r2SCAN+rVV10//rev-vdW-DF2 run on decomposition of surface-bound HCOOH to surface-bound HCOO and H on Ru(0001) with 9.8 coadsorbed CO per nm², surface cell area 1.02 nm² (remark: the same calculation in rev-vdW-DF2 missed its lab check on clean surfaces' barriers) finished: ETS − EIS, with the adsorbed reactant as initial state = 0.82 eV, reverse reaction barrier with respect to separately adsorbed products = 1.37 eV, TS energy shift, covered minus clean surface, gas-referenced = 0.11 eV
transition-state theory with Eckart tunneling on ωB97M-V//ωB97X-D3(BJ) run on the gas-phase silylation ZrCl4 + Si2H6 → Zr(SiH3)Cl3 + SiH3Cl (remark: not checked against measurements) finished: log10(k∞/cm³ molecule⁻¹ s⁻¹) at 100 °C = -35.4, log10(k∞/cm³ molecule⁻¹ s⁻¹) at 200 °C = -30.9, log10(k∞/cm³ molecule⁻¹ s⁻¹) at 300 °C = -28.0, log10(k∞/cm³ molecule⁻¹ s⁻¹) at 400 °C = -25.9
r2SCAN meta-GGA run on cubic BN, O on the N site (O_N), q = +1 (remark: such values missed their lab check) finished: N 1s binding-energy shift from the defect-free crystal in the initial-state approximation (average of 12 atoms 2.5 Å from the defect center) = 0.80 eV
r2SCAN meta-GGA run on Cl substituting for Si at the (131) twin boundary in C54 TiSi2, substituting for Si 0.4 Å from the boundary plane, one solute atom per 0.73 nm², with a the shortest axis and c the longest (remark: not checked against measurements) finished: segregation energy E_seg (zero: solute substituting in bulk TiSi2, negative: bound) = -0.29 eV